DFT results

LAK on r²SCAN geometries run on amorphous InGaZnO₄, O atom (neighbours Ga at 1.90 Å (which has 5 O), In at 2.09 Å (6 O), In at 2.10 Å (5 O); 2.55 Å from the defect) at an O vacancy (charge +2; the missing O was bonded to 2 In and 1 Zn; nearest metals Zn at 2.1 Å, In at 2.2 Å, In at 2.4 Å, Ga at 3.1 Å and Ga at 3.4 Å) (remark: such values missed their lab check; a learned potential made the glass) finished: ¹⁷O quadrupole coupling constant (C_Q) = 3.90 MHz, quadrupolar asymmetry parameter ηQ = 0.86
HSE06 on r²SCAN geometries run on amorphous In-Ga-Zn oxide (In:Ga:Zn = 3:1:2), O atom (bonded to 4 In at 2.13 to 2.39 Å), defect-free, quenched sample 1 (remark: such values missed their lab check; a learned potential made the glass) finished: ¹⁷O quadrupole coupling constant (C_Q) = -2.26 MHz